First-principles data

Calculations on cyclo[CH(SiH3)CHCHCHCH] adsorbed on Sc/Si-terminated ScSi(010) (axes c < a < b) with rev-vdW-DF2 (remark: this method missed its lab check; the program warned about an electronic state) yield an adsorption energy (negative if bound) of -2.17 eV and a formation energy (against SiH4(g), CH4(g) and H2(g)) of 3.82 eV. Calculations on gaseous SnCl4(PMe3) (name: tetrachloro(trimethylphosphine)tin) with ωB97M-V//ωB97X-D3(BJ) yield a Cl 3p share of the extra electron's orbital in the relaxed anion of 47 %, a Sn 5s share of the extra electron's orbital in the relaxed anion of 31 %, a Sn 5p share of the extra electron's orbital in the relaxed anion of 18 % and a root-mean-square radius of the extra electron's orbital in the relaxed anion of 2.3 Å. With LAK with a full core hole on r2SCAN geometries, we obtain for an O atom (neighbours Ga at 1.81 Å (which has 4 O), In at 2.04 Å (4 O), Zn at 2.40 Å (5 O); 3.43 Å from the defect) at an O vacancy (charge 0; the missing O was bonded to 1 In and 2 Zn; nearest metals In at 2.0 Å, Zn at 2.2 Å, Zn at 2.6 Å, Ga at 3.1 Å and Ga at 3.3 Å) in InGaZnO4 (amorphous, low density, 4.75 g/cm³) (1 eV broadening, energy scale calibrated to ZnO's measured peak) (remark: such values missed their lab check; a learned potential made the glass; includes a lasting rearrangement of the glass) an onset of the O K-edge absorption (where the cross-section reaches 0.25 Mb) of 530.70 eV, a centroid of the O K-edge absorption (over 528 to 548 eV) of 538.01 eV and a peak energy of the O K-edge absorption (the only peak) of 534.9 eV. Calculations on the gas-phase reaction GaEt3 + H2O → GaEt2(OH) + C2H6 with ωB97M-V//PBE0-D3(BJ) (remark: not checked against measurements; the barrier from the reactants' complex may be much higher) yield an activation enthalpy at 298 K (one step, from separated reactants) of 42.7 kJ/mol, a Gibbs energy of activation at 298 K and 1 bar (one step, from separated reactants) of 89 kJ/mol, a Gibbs energy of activation at 500 K and 1 bar (one step, from separated reactants) of 120 kJ/mol and a Gibbs energy of activation at 700 K and 1 bar (one step, from separated reactants) of 150 kJ/mol. Calculations on C54 TiSi2(001) with a flat, clean surface (157 Å² surface cell, with a the shortest axis and c the longest) with r2SCAN meta-GGA (remark: the bare face reconstructs in this cell) yield a relaxation of the top interlayer spacing (negative if it contracts) of 0.6 %. With r2SCAN+rVV10//rev-vdW-DF2, we obtain for an adlayer of EtCp on Ni-terminated δ-Ni2Si(100) (axes b < a < c) (1.05 nm² cell) (remark: not checked against measurements) a mean formation energy per adsorbate (1.0 per nm², against CH4(g) and H2(g)) of 6.09 eV, a mean formation energy per adsorbate (1.9 per nm², against CH4(g) and H2(g)) of 6.18 eV, a mean formation energy per adsorbate (2.9 per nm², against CH4(g) and H2(g)) of 6.76 eV, a mean formation energy per adsorbate (3.8 per nm², against CH4(g) and H2(g)) of 7.16 eV and a mean formation energy per adsorbate (4.8 per nm², against CH4(g) and H2(g)) of 7.61 eV. With r2SCAN meta-GGA, we obtain for the Al-C pair (Al_In–C_O) in bixbyite In2O3 (space group Ia-3) (charge +4, C1 symmetry, local vibrational mode: the 4th highest of 7 found about its light atoms) (remark: its lab check passed, but had no case like this; further local modes may be missing) a harmonic wavenumber of 768 cm-1. Calculations on the reaction HfCp(NMe2)3 → HfCp(NMe2)3* (between the inhibitors; HfCp(NMe2)3 = (cyclopentadienyl)tris(dimethylamido)hafnium) at a full inhibitor layer of 1,3-dimethylimidazol-2-ylidene (bound by IMe + H* → C5H9N2*; 0.8 per nm²) on amorphous HfO2 surface bearing 6.7 OH groups per nm² (1.19 nm² cell, gas at 10 Pa) with transition-state theory on optB88-vdW//r2SCAN+rVV10 (remark: not checked against measurements; from a constrained structure, not a true saddle; one patch of a glass that a learned potential made; the product can fall back, so it assumes a further step that takes 1 s; the top may be a constrained point on the way into the layer; with estimated vibrations) yield a log10 of the net rate per site in s⁻¹, ignoring competing reactions (150 °C) of 1.9, a log10 of the net rate per site in s⁻¹, ignoring competing reactions (250 °C) of -2.3 and a log10 of the net rate per site in s⁻¹, ignoring competing reactions (350 °C) of -5.2.